Calculated properties

r2SCAN+rVV10 predicts that HCl adsorbed on amorphous Si3N4 with 4.3 NH2 and 4.3 NH per nm² (coverage 0.86 per nm², intact) (remark: one small patch, and a learned potential made the glass; the surface is metastable, as it has a lower form; at best metastable, as a reacted form is lower in r2SCAN+rVV10) has a distortion energy of the surface on adsorption of 0.01 eV, a deformation energy of the adsorbate of 0.00 eV, an interaction energy (E_int) of the distorted fragments, adsorbate and surface of -0.25 eV, an Ec^nl contribution to E_ads of -0.11 eV, a ΔZPE of adsorption of 0.04 eV and a highest harmonic ν̃ of the adsorbate of 2920 cm^-1.
HSE06-D3//r2SCAN+rVV10 gives AlMe2Cl adsorbed on Ge(111) with one H on each top Ge atom (not dissociated, surface concentration 0.80E14 cm-2) (remark: not checked against measurements) an E_ads (vs. ½ [AlMe2Cl]2) of 0.04 eV.
PBEsol (partly with r2SCAN force constants) + T-matrix and Boltzmann transport gives H on O's site in rutile SnO2 (space group P42/mnm) (charge +1, no free-carrier scattering, 1e20 defects/cm³) (remark: the same calculation in r2SCAN missed its lab check on dopants that give free carriers; rough, as a distortion around the defect is nearly unstable) an average mass-only phonon-defect scattering rate at 1.5 THz of 0.012 ns⁻¹, an average mass-only phonon-defect scattering rate at 2 THz of 0.036 ns⁻¹, an average mass-only phonon-defect scattering rate at 3 THz of 0.21 ns⁻¹, an average mass-only phonon-defect scattering rate at 4 THz of 0.86 ns⁻¹, an average mass-only phonon-defect scattering rate at 6 THz of 4.1 ns⁻¹ and an average mass-only phonon-defect scattering rate at 8 THz of 20 ns⁻¹.
LAK + Landauer transport predicts that Ti substituting for Al at the Σ5 (310)[001] symmetric tilt grain boundary in CsCl-type RuAl (3.55 solute atoms per nm²) (remark: the same calculation in r2SCAN missed its lab check on pure metals' clean boundaries; the solute hardly binds there; the solute's site lies off the boundary plane; may not be converged) has a solute-induced increase in specific grain boundary resistance of 0.14 fΩ m², a RA of 2.71 fΩ m², an electron reflection coefficient R (mean) of 77.9 % and a Landauer conductance divided by cross-sectional area of 0.2874 ×10¹⁵ S/m².
r2SCAN+rVV10 gives La- and Ta-codoped o-HfO2 (Pca2₁), La at 3.12% and Ta at 3.12% of the cation sublattice (stress-free cell, one SQS of composition Hf30LaTaO64, uniform +P to -P reversal, polar ↔ spacer layers) (remark: another path to the same state is lower) a volume per cation at the transition state of 35.44 Å^3 and a calculated bandgap energy (at the transition state) of 4.59 eV.
DFT-r2SCAN predicts that Si3Ge (space group P-4m2) in which Ga replaces 1.04% of the Si atoms (3.8×10²⁰ cm⁻³) (ordered alloy, periodic array of neutral dopants, site beside 2 Si and 2 Ge, at the undoped r2SCAN lattice, site symmetry mm2) (remark: not checked against measurements; another form is close in energy, and other methods may prefer it) has a spin-orbit correction to the Fermi level's depth below the valence band maximum of the undoped host with rigid bands at the same hole density of 0.036 eV.
r2SCAN-D4//ωB97X-D3(BJ) gives gaseous H2CN (name: methaniminyl radical) (remark: not checked against measurements) a VIE of 10.78 eV, an adiabatic ionization energy (AIE) including structural rearrangement of the cation of 7.68 eV, an electron affinity at the fixed neutral geometry of 0.20 eV and a vertical electron detachment energy of the anion of 0.42 eV.
DFT-HSE06 gives a Si vacancy near the interface of SiO2 on Si(110) (2.9 Å into the Si from interface 1, at a site bonded to 4 Si) (remark: one site in one model; this method missed its lab check) an Et − Ev (0/-1), Si of 0.68 eV, a thermodynamic transition level (0/-1), energy below the conduction band minimum of Si of 0.44 eV, a 0/-1 trap level above the valence band edge of amorphous SiO2 of 4.22 eV and a CTL (0/-1) depth below the a-SiO2 CBM of 3.25 eV.
PBEsol ΔSCF on r2SCAN+rVV10 geometries gives a Cl atom (bonded to Si of the surface) of reacted SiMeCl3 (split into CH3Cl2Si (on Ni and Si) and Cl (on Si)) on pristine (010) facet of Pnma NiSi (smallest lattice constant b) (adsorbate coverage of 0.89 per nm²) (remark: not checked against measurements; the thin slab distorts; the surface is metastable, as it has a lower form; other products may be lower) a core-level Cl 2p3/2 binding-energy shift (relative to Cl bonded to Si in gaseous SiMeCl3, after adding the adsorbate-free surface's work function) of -2.78 eV.
LAK on r2SCAN geometries gives an O atom (bonded to 2 In, 1 Ga and 1 Zn; 2.79 Å from the defect) at an O vacancy (charge +2; the missing O was bonded to 2 In and 1 Zn; nearest metals Zn at 2.0 Å, In at 2.4 Å, In at 2.5 Å, In at 3.4 Å and In at 3.5 Å) in a-In–Ga–Zn–O with cation ratio In:Ga:Zn = 5:1:3 (remark: such values missed their lab check; a learned potential made the glass) a C_Q (e²qQ/h) of ¹⁷O of 3.56 MHz.
optB88-vdW//rev-vdW-DF2 gives Ir(111) with adsorbed CH3CHO (remark: the same calculation in rev-vdW-DF2 missed its lab check) an E_ads (negative if bound) of -0.90 eV and an energy of formation from CH4(g), H2O(g) and H2(g) of 1.59 eV.
transition-state theory on optB88-vdW//r2SCAN+rVV10 (no better than guessing on published processes) gives the initial uptake of tricarbonyl(trimethylenemethane)ruthenium after the inhibitor acetylacetone (enol) (100 Pa; a layer with a one-molecule gap in each cell wherever it stays) on pristine Co(0001) compared to a-SiO2 with a surface OH density of 4.1 per nm² (precursor supplied at 10 Pa) (remark: r2SCAN+rVV10 missed its lab check on sticking probabilities; first steps on ideal surfaces, not a film's selectivity; one patch of a glass that a learned potential made; the limits are for a further step that takes 1 s or no time; the reference surface relaxed to a lower form; the slab has a lower form; this approach missed its lab check on selectivity; uptake on Co(0001) may be too high) a lower bound on log10 of the ratio of uptake rates, Co(0001) to SiO2, at 250 °C of 4.7, a lower bound on log10 of the ratio of uptake rates, Co(0001) to SiO2, at 350 °C of 4.8, an upper limit of log10 of the uptake rate on Co(0001) over that on SiO2 at 250 °C of 6.9 and an upper limit of log10 of the uptake rate on Co(0001) over that on SiO2 at 350 °C of 8.7.
RPBE//r2SCAN+rVV10 predicts that the etch step *MoOF + *F → MoOF2(g) (the Mo is an adatom, and takes F from the terrace) on Mo(110) with 3.6 F/nm² on the terrace (1.12 nm² surface cell) (remark: not checked against measurements; a higher saddle may lie on the way; a lower path may exist; the open-shell product is less sure) has a largest cumulative energy rise from any state to a later one on the reaction and desorption pathway of 3.40 eV.
DFT (LDA) predicts that wurtzite GaN with La on 16.7% of the cation sites ((0001) film at +1% biaxial strain, one quasi-random Ga40La8N48 cell, uniform polarization reversal through the layered hexagonal structure) (remark: not checked against measurements) has a ferroelectric switching barrier of 418.7 meV per formula unit, an energy difference between the reversed and initial states at fixed dopant positions of 8.7 meV per formula unit and a switched charge density along c divided by two (Ps) of 117.9 μC cm⁻².
DFT-r2SCAN gives a Zn atom (bonded to 4 O; to 3 O without the defect; 2.40 Å from the defect) at interstitial H (charge -1; as a hydroxyl; nearest metals Zn at 2.4 Å, Zn at 2.4 Å, Zn at 2.6 Å, Zn at 2.6 Å and Zn at 3.3 Å) in a-Ga-Zn-O (cation ratio Ga:Zn = 1:5) (remark: such values missed their lab check; a learned potential made the glass; it may ionize in a larger cell; metals trap two of the electrons, and in HSE06 such forms are almost never as stable as charge +1; includes a lasting rearrangement of the glass) a C_Q (e²qQ/h) of ⁶⁷Zn of 26.1 MHz and a ηQ of 0.34.
PBEsol ΔSCF on HSE06 geometries predicts that an O atom (bonded to 4 Hf at 2.09 to 2.26 Å; 5.3 Å into the orthorhombic HfO2 from the interface) in a stack of orthorhombic HfO2(100) on amorphous SiO2 (remark: atoms' shifts narrowly missed their lab check; one small model of the interface) has an O 1s XPS chemical shift referenced to the mean line in the interior of the orthorhombic HfO2 of 0.26 eV, an initial-state part of the O 1s shift (relative to the mean line inside the orthorhombic HfO2) of 0.22 eV and a final-state (screening) part of the O 1s shift (relative to the mean line inside the orthorhombic HfO2) of 0.04 eV.
r2SCAN with half a core hole gives an O atom (neighbours Ga at 1.91 Å (which has 4 O), Zn at 1.97 Å (4 O), Zn at 2.05 Å (5 O), In at 2.63 Å (6 O); 1.75 Å from the defect) at an O vacancy (charge +2; the missing O was bonded to 1 In, 1 Ga and 1 Zn; nearest metals Ga at 1.7 Å, Zn at 2.4 Å, In at 2.9 Å, Zn at 3.1 Å and In at 3.6 Å) in non-crystalline InGaZnO4 formed by cooling at 270 kelvin per picosecond (remark: such values missed their lab check; a learned potential made the glass; the structure isn't a minimum in HSE06) a chemical shift of the O K absorption edge onset vs. the same atom with the defect absent of -0.61 eV and a defect-induced shift of the same atom's O K-edge absorption centroid of -0.62 eV.
transition-state theory on optB88-vdW//r2SCAN+rVV10 predicts that (ethylcyclopentadienyl)(pyrrolyl)ruthenium adsorbed on clean copper (111) surface (0.88 nm² supercell) (remark: not checked against measurements; a lower, reacted state exists; crowded by its periodic images) has an Arrhenius activation energy Ea,des for desorption of the intact molecule, T = 250 °C of 1.40 eV, a log10 of the rate coefficient for molecular desorption in s⁻¹ at 150 °C of 1.3, a log10 of the rate coefficient for molecular desorption in s⁻¹ at 250 °C of 4.5, a log10 of the rate coefficient for molecular desorption in s⁻¹ at 350 °C of 6.7 and a log10 of the rate coefficient for molecular desorption in s⁻¹ at 450 °C of 8.2.
harmonic transition-state theory on RPBE//rev-vdW-DF2 predicts that CH3CH2CH2CH3* → CH3CH2CH2CH2* + H* on Rh(111) (remark: the reactant is unbound in this method, so this means little) has a log10 k_fwd (s⁻¹) at 200 °C of 4.6, a log10 k_fwd (s⁻¹) at 300 °C of 6.0 and a log10 k_fwd (s⁻¹) at 400 °C of 6.9.
DFT-r2SCAN gives a Zn atom (neighbours O at 1.92, 2.04, 2.08 and 2.11 Å; nearest metal Zn at 2.76 Å; 1.85 Å from the defect) at an O vacancy (charge +1; the missing O was bonded to 4 Zn; nearest metals Zn at 1.8 Å, Zn at 1.9 Å, Zn at 2.0 Å, Zn at 3.0 Å and Zn at 3.3 Å) in a-In–Ga–Zn–O with cation ratio In:Ga:Zn = 1:1:4 (remark: a learned potential made the glass; it may ionize in a larger cell; this form is never the stable one in HSE06) a s contribution to the local spin moment in the PAW sphere of 0.006 electrons, an α minus β p-electron population in the atom's PAW sphere of 0.007 electrons and a nd↑ − nd↓ in the atom's PAW sphere of 0.010 electrons.
HSE06 on r2SCAN geometries gives an In atom (bonded to 6 O; 3.49 Å from the defect) at interstitial H (charge -1; as a hydroxyl; nearest metals In at 2.6 Å, Zn at 2.6 Å, In at 2.6 Å, Zn at 2.7 Å and In at 2.9 Å) in a-In-Zn-O (cation ratio In:Zn = 1:1) (remark: such values missed their lab check, which had only other elements; a learned potential made the glass; it may ionize in a larger cell; metals trap two of the electrons, and in HSE06 such forms are almost never as stable as charge +1) a ¹¹⁵In NMR quadrupolar coupling parameter C_Q of 213 MHz.
B2GP-PLYP-D3(BJ)//ωB97X-D3(BJ) gives the gas-phase dissociative electron attachment e⁻ + HfCl3(OH) → HfCl2(OH)⁻ + Cl (remark: not checked against measurements) a thermochemical threshold Eth(0 K) of 4.23 eV.
transition-state theory on r2SCAN+rVV10 (no better than guessing on published processes) gives the initial uptake of tricarbonyl(trimethylenemethane)ruthenium after the inhibitor acetylacetone (enol) (100 Pa; a full layer wherever it stays) on pristine Ru(0001) compared to a-SiO2 with a surface OH density of 4.1 per nm² (precursor supplied at 10 Pa) (remark: this method missed its lab check on sticking probabilities; first steps on ideal surfaces, not a film's selectivity; one patch of a glass that a learned potential made; the limits are for a further step that takes 1 s or no time; the reference surface relaxed to a lower form; the slab has a lower form; this approach missed its lab check on selectivity; uptake on Ru(0001) is rough) a lower bound on log10 of the ratio of uptake rates, Ru(0001) to SiO2, at 250 °C of -0.1, a lower bound on log10 of the ratio of uptake rates, Ru(0001) to SiO2, at 350 °C of 0.1, an upper limit of log10 of the uptake rate on Ru(0001) over that on SiO2 at 250 °C of 1.4 and an upper limit of log10 of the uptake rate on Ru(0001) over that on SiO2 at 350 °C of 3.4.
ωB97M-V//r2SCAN+rVV10 gives the reaction O-H* + LaCp3 → O-La(C5H5)2* + CpH (LaCp3 = tris(cyclopentadienyl)lanthanum) on amorphous SiO2 with 4.1 OH per nm² (1.45 nm² cell) (remark: r2SCAN+rVV10 missed its lab check on barriers; one patch of a glass that a learned potential made; the slab has a lower form) an Ea from the adsorbed state of 0.79 eV and a transition-state energy relative to the separated reactants of -0.80 eV.
scalar-relativistic r2SCAN predicts that an isolated He⁰–Zr⁰ atom pair (energetically most favorable electronic state identified) has an E_HOMO at R = 0.07 Å of -4.46 eV, an E_HOMO at R = 0.1 Å of -4.39 eV, an E_HOMO at R = 0.125 Å of -4.21 eV, an E_HOMO at R = 0.15 Å of -4.23 eV, an E_HOMO at R = 0.2 Å of -4.30 eV and an E_HOMO at R = 0.25 Å of -4.26 eV.
HSE06//r2SCAN+rVV10 gives the reaction OH(surface) + 1/2 Br2(g) → Br(surface) + 1/2 O2(g) + 1/2 H2(g) on hydroxylated (0001) face of hexagonal-phase La2O3 in a rearranged configuration with OH, after exchanging 0.8 OH per square nanometer for bromine (1.20 nm² surface cell) (remark: not checked against measurements) an average reaction energy from zero to this coverage of 0.49 eV.
HSE06 on r2SCAN geometries gives an La atom inserted into amorphous Al2SiO5 (charge state q = +3, arithmetic mean over cells) (remark: not checked against measurements; a learned potential made the glass; a lower path may be missing) a migration energy barrier to a distance of 10 Å, referenced to the lowest site of 4.19 eV.
r2SCAN+rVV10 predicts that Hf0.5Zr0.5O2 + 6.25 at.% La (cation basis), orthorhombic Pbca, antipolar, with 1.56% of O sites empty to balance the dopant charge (film constrained in plane to the (001) net of the polar phase, biaxially strained by +2%, own lowest-energy orientation, alloy modeled by one Hf15Zr15La2O63 SQS) has a unit-cell volume per cation site of 34.56 Å^3 and an average biaxial film stress σf (compressive negative) of 6.5 GPa.
DFT-r2SCAN gives Co-segregated Ru(0001)/wz-AlN(000-1) coincidence interface, N-terminated (solute occupying the most compressed Ru site, one per 0.76 nm², surface cells matched 4:3, rotated by 30°, AlN strained 0.5% and 0.5%) (remark: not checked against measurements; an idealized interface, with no sites tried inside the AlN) an energy change on moving the solute from a substitutional site in bulk Ru to the segregation site of 0.08 eV.
r2SCAN on HSE06 geometries predicts that C substituting for O in HfZrO4 (space group Pc) (ferroelectric orthorhombic phase with alternating (001) planes of Hf and Zr, q = -1, S = 1/2, at the O site neighboring 2 Hf and 2 Zr at 2.19 Å on average, near-C1 symmetry) (remark: this charge is never the stable one) has a spin population summed over all C atoms of 0.66 electrons, a spin population summed over all Hf atoms of 0.05 electrons, a spin population summed over all O atoms of 0.21 electrons and a spin population summed over all Zr atoms of 0.09 electrons.
DFT-r2SCAN predicts that O vacancy in the vicinity of the a-SiO2/a-Al2O3 interface (d = 5.9 Å from interface 2 into a-SiO2, local coordination 2 × Si) (remark: one site in one model; not converged with the cell's size; the same calculation in HSE06 missed its lab check) has a disproportionation energy U_eff for 2 D^q → D^(q+1) + D^(q−1), q = +1 of -2.03 eV.
binary-encounter-Bethe (BEB) theory on Hartree-Fock orbitals with an ωB97M-V threshold predicts that gaseous Ir(OMe)2 (name: dimethoxoiridium) (remark: not checked against measurements; Hartree-Fock's electronic state may differ from DFT's; a ground state's spin is unsure) has a peak electron-impact total ionization cross section (TICS) of 13.9 Å² and a position of the maximum in the electron ionisation cross-section of 83 eV.